Calculated properties

Crystal  Symmetry  System  Method  Remark  Result
CCsNSe  Pnma  -  SCAN+rVV10  doubtful: it includes the strain energy of another functional's geometry  heat of formation -0.48 eV/atom
AsNbO4  P-1  -  rVV10  without LO-TO splitting  highest Γ-point phonon frequency 809 1/cm
Cl6Na2Zr  R-3  sheet, N = 4 layers  r2SCAN+D3(BJ)-ATM  -  E_vac − E_CBM 4.26 eV
Cd6S5Se  C222  P dopant on a S site (P_{S}) (site 2 of 3), on 1 of 10 sublattice sites  hybrid DFT (HSE06)  doubtful  M_tot per cell 0.999 μ_B; maximum site-projected spin moment 0.265 μ_B
half-Heusler GePdZr  -  Hf dopant on a Zr site (Hf_{Zr}), on 1 of 8 sublattice sites  evGW0@r2SCAN  -  calculated max. energy gap near E_F 1.041 eV; calculated electronic gap between occupied and empty levels 1.041 eV
Cu2HgSnTe4  I-42m  Ni dopant on a Hg site (Ni_{Hg}), on 1 of 4 sublattice sites  BEEF-vdW  doubtful: it includes the strain energy of another functional's geometry  ΔE_sub 0.30 eV
coesite (O2Si)  C2/c  Se dopant on a Si site (Se_{Si}) (site 2 of 2), on 1 of 8 sublattice sites  r2SCAN+rVV10  doubtful: it includes the strain energy of another functional's geometry  ΔE_sub 9.05 eV
Ni2In-type CoGeMn  -  Pb dopant on a Mn site (Pb_{Mn}), on 1 of 12 sublattice sites  DFT (PBEsol)  -  ΔE_sub 3.42 eV
CuSc6Te2  P-62m  -  DFT (PBEsol)  -  heat of formation -0.67 eV/atom
Bi2Te3-type In2Te3  -  Ta dopant on an In site (Ta_{In}), on 1 of 14 sublattice sites  hybrid DFT (HSE06)  -  density of states N(E) averaged over approximately E_F ± 0.4 eV 0.159 states/eV per atom
Al4PtRu3  R-3m  neutral Al antisite on the Ru site (Al_{Ru}) (14-fold site), supercell of 32 atoms  DFT (PBEsol)  -  density of states N(E) averaged over approximately E_F ± 0.4 eV 0.242 states/eV per atom
BGe3V5  P6_3/mcm  Cr dopant on a vanadium site (Cr_{V}) (8-fold site), on 1 of 20 sublattice sites  DFT (LDA)  doubtful: it includes the strain energy of another functional's geometry  ΔE_sub 0.68 eV
HKO (0 1 0)  P2_1/c  slab thickness = 3.9 Å  HSEsol  -  calculated E_gap 4.42 eV
AgNiSc2 (1 1 0)  P4/mmm  slab thickness = 6.7 Å  DFT (LDA)  -  density of states N(E) averaged over approximately E_F ± 0.2 eV 0.826 states/eV per atom
Y3AuZn2  P-3m1  (11-20) surface, 7.5 Å film  DFT (r2SCAN)  -  density of states N(E) averaged over approximately E_F ± 0.2 eV 0.946 states/eV per atom
Nb3W4  R3  -  HISS  -  density of states N(E) averaged over approximately E_F ± 0.4 eV 0.541 states/eV per atom
Mg3Pt2PdGa3  P-62m  (10-10) surface, 12.0 Å film  HSEsol  -  E_vac − E_F 4.04 eV
YPd3AuB  P6/mmm  -  r2SCAN-L  -  density of states N(E) averaged over approximately E_F ± 0.4 eV 0.397 states/eV per atom
C3PbSi2  P3m1  P dopant on a Si site (P_{Si}) (site 1 of 4), on 1 of 12 sublattice sites  hybrid DFT (HSE06)  -  calculated max. energy gap near E_F 0.704 eV; calculated electronic gap between occupied and empty levels 0.000 eV
Sc4SrZn5  -  (110) film, thickness t ≈ 7 Å (ordered-cell indices), Ba substitution at the outermost Sr sites  DFT (PBEsol)  -  ⟨d_NN⟩ 2.844 Å; z_max − z_min of the atomic positions 6.537 Å; minimum distance d_min from a substitution site to any atom in the rest of the slab 3.422 Å
Pt2RhSn4  R-3m  -  DFT (r2SCAN)  -  a 4.230 Å; c 28.32 Å; calculated density 10.99 g cm⁻³; ⟨d_NN⟩ 2.687 Å; closest atom–atom distance 2.649 Å
Ir4NiRh5 (1 1 0)  P4/mmm  slab thickness = 7.6 Å  DFT (r2SCAN)  -  ⟨d_NN⟩ 2.591 Å; film thickness t from the outermost nuclear positions 5.643 Å; closest atom–atom distance 2.475 Å
CuMnTe2  P-4m2  neutral Cu-on-Mn antisite, 32-atom cell, from the pure elements  optPBE-vdW  doubtful: it includes the strain energy of another functional's geometry  defect formation enthalpy ΔH_f 0.22 eV
TiNi3Al4  I4/mmm  (100) surface, 9.7 Å film  r2SCAN+rVV10  -  E_vac − E_F 4.53 eV
K2CrOF5  C2/c  neutral O vacancy, 36-atom cell  r2SCAN+rVV10  -  calculated max. energy gap near E_F 1.232 eV; calculated electronic gap between occupied and empty levels 0.389 eV
As4GaIn5Sb2  P3m1  Sn dopant on an As site (Sn_{As}) (site 1 of 4), on 1 of 12 sublattice sites  DFT (r2SCAN)  -  a 4.387 Å; c 21.65 Å; average distance from the dopant site to its 4 nearest neighbors 2.761 Å; ΔV/V (per-atom volumes) 1.136 %
MnFe2PdNi2  P4mm  -  DFT (PBEsol)  -  a 2.607 Å; c 10.53 Å; calculated density 9.066 g cm⁻³; ⟨d_NN⟩ 2.503 Å; closest atom–atom distance 2.476 Å
AgIrO6Pd2  R3  -  SevenNet-0 (machine-learned potential)  -  V/N 12.1 Å³ per atom
AgInScY  F-43m  neutral vacant Sc site (Va_{Sc}), 32 atoms per supercell, pure elements as reference  r2SCAN+SOC  -  defect formation enthalpy ΔH_f 1.85 eV
Cu2MgS3SeSi  Cm  Br dopant on a S site (Br_{S}) (site 2 of 2), on 1 of 12 sublattice sites  DFT (r2SCAN)  -  a 7.703 Å; b lattice parameter 7.771 Å; c 6.537 Å; average distance from the dopant site to its 4 nearest neighbors 2.638 Å; ΔV/V (per-atom volumes) 2.527 %
Al5CuNi2 (11-20)  R3m  slab thickness = 5.6 Å  HSE03  doubtful: it includes the strain energy of another functional's geometry  surface energy 1.32 J m⁻²
YCuSTe  P21/c  -  DFT (PBEsol)  -  frequency of the lowest Γ-point optical mode (negative values denote imaginary frequencies) 57.06 1/cm